{"formula": "bare ruthenium(0001)", "case": "reaction [CH3O3S]* + Ru(EtCp)2 → EtCp* + [CH3O3S]Ru(EtCp)* (Ru(EtCp)2 = bis(ethylcyclopentadienyl)ruthenium) at a full inhibitor layer of methanesulfonic acid (bound by MeSO3H → CH3SO3* + ½ H2; 5.7 per nm²), supercell area 1.57 nm², p_gas = 10 Pa", "xc": "transition-state theory on optB88-vdW//r2SCAN+rVV10", "remark": "not checked against measurements; a surface atom is drawn up, over an unknown barrier; an inhibitor lifts off the surface, over an unknown barrier; from a constrained structure, not a true saddle; includes a rearrangement of the surface; its electronic state is in doubt; with estimated vibrations", "log10(k/s⁻¹) from the adsorbed state at 250 °C": -53.1}
{"formula": "TiO2 (rutile, P4₂/mnm, clean (110) surface)", "case": "ligand transfer O* + CCl4 → O-CCl3* + Cl*, which hands Cl to a top Ti atom (originally bonded to 5 O), A = 1.15 nm² per surface cell", "xc": "r2SCAN+rVV10", "remark": "not checked against measurements; other bonds change too; sensitive to the slab's thickness; the saddle may be that of another motion", "E_a,rev [eV]": 3.14}
{"formula": "melt-quenched amorphous InGaZnO4 (quench rate 270 K/ps)", "case": "O atom (bonded to 2 In and 1 Ga at 1.90 to 2.24 Å), sample 4, generated by quenching, no defect introduced", "xc": "LAK on r2SCAN geometries", "remark": "such values missed their lab check; a learned potential made the glass", "C_Q(¹⁷O) [MHz]": 4.53}
{"formula": "non-crystalline Al2O3 with 7.2 F atoms per square nanometre", "case": "reaction Al* + 3 F* + CH3OH(g) → Al vacancy + AlF2(OCH3)(g) + HF(g) at a top Al atom (originally bonded to 2 O and 2 F), A = 1.11 nm² per surface cell", "xc": "r2SCAN+rVV10", "remark": "this method missed its lab check on which materials etch; one patch of a glass that a learned potential made; the surface is metastable, as it has a lower form", "ΔE_rxn per atom removed (overall reaction) [eV]": 3.81}